DFT results

1. α-Al₂O₃, complex formed by a Mg atom occupying an Al lattice site and interstitial Cu (Mg_Al–Cuᵢ), charge +1, spin 1/2, about C1 symmetry, nucleus: O with 4 Al at 1.93 to 2.07 Å and 1 Cu at 1.95 Å, 1.95 Å from the atom with the most spin: hybrid DFT (HSE06) p-orbital spin population in the atom's PAW sphere 0.065 electrons
2. HfO2 (space group Pca21), Ti on Hf's site next to Zr on Hf's site, charge -1, spin 1/2, about C1 symmetry, nucleus: O with 1 Ti at 2.03 Å, 1 Hf at 2.11 Å and 1 Zr at 2.11 Å, 2.03 Å from the atom with the most spin: hybrid DFT (HSE06) (remark: the electron may be partly the host's own) p-orbital spin population in the atom's PAW sphere -0.003 electrons